DFT results

formula	symmetry	system	method	calculated bandgap [eV]
Pd8In	I4/mmm	(110) surface, 17.6 Å film	HSE06	0.00
Hg2ZnTe3	Cc	-	HSE06	0.58
(110)-oriented MgSc4Zr surface	P4/mmm	film 11.3 angstroms in thickness	HSE06	0.00
PtPdAuGa	P4mm	-	r²SCAN+rVV10	0.00